gas-phase ion-pair formation e⁻ + BMe(AsH3) → B(AsH3)⁺ + CH3⁻ + e⁻; CCSD(T)//ωB97X-D3(BJ) (remark: not checked against measurements; a ground state's spin is unsure); thermochemical threshold Eth(0 K): 10.31 eV
an O vacancy near the interface of amorphous HfO2 on amorphous InGa3Zn2O8, 0.1 Å into the amorphous HfO2 from interface 2, total charge +2, reaction: H in the O vacancy + H on a nearby anion → the vacancy + H2; HSE06 + transition-state theory with a kT/h prefactor (remark: one path at one site in one model; an end point may not be fully relaxed; the reactants have a lower arrangement; not checked against measurements); lg(kf/s⁻¹), ZPE-corrected, at 125 °C: 8.1; lg(kf/s⁻¹), ZPE-corrected, at 400 °C: 10.3
process e⁻ + C2HF → CF + CH⁻ (dissociative attachment, gas phase), parent molecule: fluoroacetylene; CCSD(T)//ωB97X-D3(BJ) (remark: not checked against measurements); thermochemical threshold Eth(0 K): 6.23 eV
solid Al(C7H9N)Cl3 (C7H9N has SMILES Cc1cncc(C)c1), hypothetical molecular crystal isostructural with its gallium counterpart, space group P-1, 2 formula units per primitive cell; r2SCAN+rVV10//rev-vdW-DF2 (remark: the same calculation in rev-vdW-DF2 missed its lab check on differences between like compounds); sublimation energy excluding zero-point and thermal contributions: 125.4 kJ mol⁻¹; enthalpy change on sublimation at 298 K: 118.8 kJ mol⁻¹
RuCl⁺ formation from gas-phase RuFCl (e⁻ + RuFCl → RuCl⁺ + F + 2e⁻); CCSD(T)//ωB97X-D3(BJ) (remark: not checked against measurements); thermochemical threshold Eth(0 K): 13.11 eV
Σ79 (10 7 3)[-111] symmetric tilt grain boundary in bcc Mo; r2SCAN (remark: not checked against measurements); ideal work of separation referenced to relaxed pristine surfaces: 4.38 J/m²; single-crystal cleavage work parallel to the boundary planes: 6.49 J/m²
gas-phase reaction GaHF2 → GaHF + F; PBE0-D3(BJ) (remark: not checked against measurements); BDE_298: 515.4 kJ mol⁻¹; ΔrS(298 K, 1 bar): 140 J/(mol K)
amorphous In-Ga-Zn oxide (In:Ga:Zn = 1:1:2), Ga atom (bonded to 4 O; 2.98 Å from the defect) at an O vacancy holding two H (charge 0; as two H on metals; the missing O was bonded to 1 In and 3 Zn; nearest metals Zn at 1.8 Å, In at 2.1 Å, Zn at 2.1 Å, Zn at 2.6 Å and Zn at 3.5 Å); HSE06 on r2SCAN geometries (remark: such values missed their lab check; a learned potential made the glass); ⁷¹Ga NMR quadrupolar coupling parameter C_Q: 34.2 MHz
free-standing cubic (P-43m) ZrO2(111) slab with 5 cation layers, H2O uptake: 2 per 45 Å² per face; PBEsol on r2SCAN+rVV10 geometries (remark: not checked against measurements; the film left that phase as it relaxed, and what it became depends on the search); slab energy in excess of the bulk crystal and free H2O at 0 K, divided by the total area of both surfaces: 0.212 J/m²; excess energy over the bulk monoclinic (P21/c) polymorph and free H2O molecules at 0 K: 159.8 meV per cation
a regular C-C bond with added 2 F near the interface of SiO2 on the polar faces of 4H-SiC (model 4), 1.1 Å into the 4H-SiC from interface 1, the Si face, (0001), of 4H-SiC against SiO2; HSE06 (remark: one site in one model; shallow levels aren't counted; the passivant doesn't stay bonded at the defect; the defect moves or rebonds away from this site); stable charge state at the VBM of 4H-SiC: 2 e; lowest-formation-energy charge state at the 4H-SiC conduction band minimum: -2 e
fluorinated wurtzite ZnO (10-10) surface with an F coverage of 11.9 nm⁻², reaction Zn(CO)* + 2 F* → Zn vacancy + ZnF2(CO)(g) at a top Zn atom (originally bonded to 4 F and 1 O), surface area of 1.34 nm² per cell; HSE06-D3(BJ)//r2SCAN+rVV10 (remark: not checked against measurements; the surface is metastable, as it has a lower form); E_des(etch product): 2.61 eV
short-circuited Mo(111)/wurtzite Al0.86Sc0.14N(0001)/Mo(111) capacitor, 8 cation planes thick, ordered alloy with zigzag chains of the rarer cation, bcc Mo strained to fit the film, abrupt single-domain model, planes counted from the interface that the polarization points away from; r2SCAN+rVV10 (remark: not checked against measurements; the electrode is strained by up to 5.8%); average atoms-in-molecules (AIM) charge per cation in cation layer 1: 2.30 e; average atoms-in-molecules (AIM) charge per cation in cation layer 2: 2.32 e; average atoms-in-molecules (AIM) charge per cation in cation layer 3: 2.32 e; average atoms-in-molecules (AIM) charge per cation in cation layer 4: 2.32 e; average atoms-in-molecules (AIM) charge per cation in cation layer 5: 2.32 e; average atoms-in-molecules (AIM) charge per cation in cation layer 6: 2.32 e